Formula & Symmetry & Theory & Remark & Highest phonon wavenumber at q = 0 (without LO–TO splitting) [cm^-1] \\
\hline
PbSe2Sn & R-3m & r²SCAN & without LO-TO splitting & 142 \\